We ran HSE06 on monoclinic HfCaSi2O7 in No. 5 and found that its calculated minimum direct band gap is 6.95 eV. When Lu2Ni3Si in P63/mmc is calculated with r2SCAN, the average vacancy-set energy is 1.59 eV. We ran r2SCAN on a helium interstitial defect (He_i) in cubic InN in No. 216 and found that its interstitial helium binding energy is -1.54 eV, its ΔV_rel(He_i) is 4.1 Å^3 and its net cell magnetic moment change ΔM for one added He atom is 0.00 μ_B. We ran r2SCAN+rVV10 on rhombohedral ordered Mg0.5Hg0.5Te in No. 160 and found that its bulk elastic modulus is 41 GPa.